monoclinic TaTi2Nb3Pt2 (C2, #5) by r2SCAN → computed band gap 0.00 eV
tetragonal distrontium stannate (P4_2/ncm, #138), germanium incorporated on the tin sublattice, 1 in every 4 substituted by PBEsol → a 5.692 Å, unit-cell parameter c 12.36 Å, mean dopant-site bond length (CN = 6) 1.932 Å, per-atom volume change ΔV/V0 -3.250 %
tetragonal barium metatitanate, magnesium incorporated on the titanium sublattice, doped with 25% magnesium by PBEsol → computed widest band gap in the vicinity of the Fermi level 2.436 eV, computed energy gap between occupied and unoccupied states 0.000 eV [measured: undoped BaTiO3 (tetragonal, P4mm): band gap = 3.2 eV (approximate)]
monoclinic MgCd2Zn2S5 (Cm, #8), (010) face, 3.9 Å thick film by HSE06 → electron affinity (EA) 3.18 eV
Cd5Se3Te2 (R3m) by PET-MAD-S 1.6 (machine-learned potential) → cell volume per atom 31.4 A^3/atom
hexagonal MgLaRu (P-62m, #189), (10-10) face, 12.5 Å thick film by r2SCAN → surface energy 0.81 J m⁻²
LaZrPd2Sb2, (11-20) film, film thickness ~9 Å, plane indexed on the ordered lattice, Lu replacing the outermost La atoms by PBEsol → workfunction 4.19 eV
monoclinic ZrTiTe4 (P2/m, #10), neutral zirconium-on-titanium antisite, 24 atoms/cell by PBEsol+DMFT → largest local d moment surviving at long times in the paramagnet 0.117 μ_B, largest unscreened (instantaneous) d-shell local moment 1.543 μ_B